Simulation summary

r²SCAN+U predicts that Co3Ca2O8 (space group No. 2) has a pressure coefficient of the band gap dE_g/dP of -5.4 meV/GPa, a calculated hydrostatic deformation potential of the gap (dE_g/dlnV) of 0.79 eV, a calculated direct-gap volume deformation potential aV of 0.38 eV, a log-log slope of magnetic moment versus volume of 0.78 and a bulk modulus of elasticity of 146 GPa.